Computed values

crystal, system, functional, remark, GSFE (enthalpy) w.r.t. AbA BcB stacking [meV per unit cell], vdW gap d_vdW (atomic plane to atomic plane) [angstrom]
"WSSe bilayer at 50% of the way from AbA BcB to AbA CaC stacking, upper layer S-W-Se and lower layer Se-W-S (bottom to top)", "4 GPa out-of-plane compression, bottom-to-top site notation, anions capitalized", optB86b-vdW, not checked against measurements; sensitive to the choice of valence shells, 39.32, 2.798